DFT results

compound, space group, case, experimental value, method, remark, surface energy per unit area [J m-2]
MgPt5Zn4, P4/mmm, "(110) surface, 8.1 Å film", -, WC, doubtful: it includes the strain energy of another functional's geometry, 2.04
Ba2PtAs2, C2/m, "(010) surface, 8.5 Å film", -, r2SCAN meta-GGA, -, 0.75
PtSeTe, P2_1/m, "(010) slab, 3.9 Å film", -, mBEEF, doubtful: it includes the strain energy of another functional's geometry, 0.56
ordered Mg0.5Cd0.5S, Pna2_1, "(100) slab, 7.1 Å film", -, DFT-LDA, doubtful: it includes the strain energy of another functional's geometry, 0.54
Co2AgCu, R3m, "(11-20) surface, 3.9 Å film", -, r2SCAN meta-GGA, -, 1.65
intermetallic YCo2Ga2, P4/nmm, "(100) slab, 8.1 Å film", -, TM, doubtful: it includes the strain energy of another functional's geometry, 1.80
cesium iron gallium fluoride CsFeGaF6, P312, "(11-20) slab, 8.1 Å film", -, PET-OMat-S (machine-learned potential), -, 0.35
Ta, Im-3m, "(001) slab, 8.2 Å film", "Ta (Im-3m): mean surface energy = 2.5 J/m² (solid-vapor, at the melting point)", HSE06 hybrid DFT, doubtful: it includes the strain energy of another functional's geometry, 2.62
UPtGe, Imm2, "(100) surface, 6.5 Å film", -, PET-OMat-S (machine-learned potential), -, 1.33
yttrium silver silicide Y3Ag2Si4, C2/m, "(010) slab, 4.2 Å film", -, HSE06 hybrid DFT, doubtful: it includes the strain energy of another functional's geometry, 1.14
intermetallic Ir2In5, C2/c, "(001) slab, 3.8 Å film", -, DFT (PBEsol), -, 1.08
intermetallic Ag7Zn2Ga2, Imm2, "(010) slab, 5.9 Å film", -, BLYP, doubtful: it includes the strain energy of another functional's geometry, 0.38
magnesium manganese oxide Mg3MnO4, I4/mmm, "(100) slab, 8.5 Å film", -, HSE06 hybrid DFT, not the ground state, 0.84
strontium nickel copper silicide Sr2NiCu3Si2, P3m1, "(11-20) slab, 6.1 Å film", -, WC, doubtful: it includes the strain energy of another functional's geometry, 1.41
CsRbTe3, Cmc21, "(110) surface, 6.8 Å film", -, HSE06 hybrid DFT, -, 0.11
Ti2Pt3Zn, C2/m, "(100) surface, 12.3 Å film", -, WC, doubtful: it includes the strain energy of another functional's geometry, 2.03
cadmium selenide CdSe, Pmmn, "(100) slab, 10.8 Å film", -, r2SCAN+SOC, doubtful: it includes the strain energy of another functional's geometry, 0.33
lutetium vanadium oxide LuVO4, P2/c, "(001) slab, 5.1 Å film", -, DFT (PBEsol), -, 0.55
In4GaP5, I-4, "(100) surface, 13.7 Å film", -, PET-MAD-S 1.6+D3(BJ) (machine-learned potential), -, 1.23
intermetallic SrZnGa, Imm2, "(010) slab, 11.3 Å film", -, r2SCAN+SOC, doubtful: it includes the strain energy of another functional's geometry, 0.88
calcium magnesium oxide Ca6Mg2O, Fm-3m, "(111) slab, 11.7 Å film", -, MACE-MPA-0 (machine-learned potential), -, 0.43
Hf4GaGeC2, P-6m2, "(11-20) slab, 4.9 Å film", -, r2SCAN meta-GGA, -, 2.35
intermetallic Pd2AgSn, Fm-3m, "(110) slab, 4.5 Å film", -, HSE12, doubtful: it includes the strain energy of another functional's geometry, 0.93
LaRh2P2, P4/nmm, "(100) surface, 12.5 Å film", -, DFT (PBEsol), -, 1.22
KGeTe3, P-1, "(001) slab, 13.0 Å film", -, r2SCAN+rVV10, -, 0.33
barium selenide Ba2Se3, I4_1md, "(110) slab, 12.8 Å film", -, HSE06 hybrid DFT, -, 0.33
Cr4AuGeC2, P-6m2, "(11-20) slab, 4.3 Å film", -, r2SCAN meta-GGA, doubtful: it includes the strain energy of another functional's geometry, 1.98
intermetallic V3Ru4Zn, R-3m, "(11-20) slab, 10.5 Å film", -, r2SCAN+SOC, doubtful: it includes the strain energy of another functional's geometry, 2.66
nickel tin selenide Ni6SnSe2, I4mm, "(100) slab, 3.6 Å film", -, r2SCAN+rVV10, doubtful: it includes the strain energy of another functional's geometry, 1.51
tin oxide SnO, P2_12_12_1, "(010) slab, 10.9 Å film", -, r2SCAN meta-GGA, -, 0.54
intermetallic ZrNbMn2, Fm-3m, "(110) slab, 8.7 Å film", -, DFT (PBEsol), -, 2.43
intermetallic TiTaIr2, P4/mmm, "(110) slab, 10.2 Å film", -, r2SCAN meta-GGA, -, 2.65